DFT results

MS-B86bl run on Cd6ZnBa (P4/mmm), +2% biaxial strain in the (110) plane finished: mean density of states in a window of roughly ±0.2 eV centred on EF = 0.465 states/eV per atom
r2SCAN+rVV10 run on CuCaSrO2F2 (Cmcm) finished: V/N = 13.2 A^3/atom
PET-OMat-S (machine-learned potential) run on B3AlAs4 (Amm2) finished: θD from the mean sound velocity = 519.7 K
r2SCAN0 run on Zn5CdSSe5 (P3m1) finished: calculated minimum direct energy gap = 3.310 eV